DFT results

Sr$_4$Mn$_4$Sn$_3$Ge (strontium manganese tin germanide) (I4mm) by DFT-PBEsol (remark: not the ground state) → lattice constant a 6.443 Å, lattice constant c 14.72 Å, density 5.429 g/cm³, mean distance to the nearest neighbour 2.842 Å